r2SCAN+U and HSE06 gives hexagonal CsNiF₃ an ε∞ of 2.25, a phonon contribution to the static permittivity of 6.06, an optical refractive index of 1.50, a birefringence of 0.036, a below-bandgap Fresnel reflectance of 0.040 and a clamped-ion polarisability of 6.19 Å³ per formula unit. In experiments on it, the refractive index is 1.5102 (at 589 nm, greatest principal value).